First-principles data

Q: What does HSE06 hybrid DFT give for the (110) surface plane of zinc-blende BeO (10.8 Å thick film)?
A: The ionization potential (IP) is 8.39 eV.

Q: What does AM05 give for Pd<sub>3</sub>Co<sub>3</sub>V<sub>4</sub> in Pm, No. 6?
A: The magnetic moment is 0.01 Bohr magnetons per atom.